formula  symmetry  method  theoretical minimum vertical band gap [eV]
TiSiO4  P-42_1m  HSEsol  3.236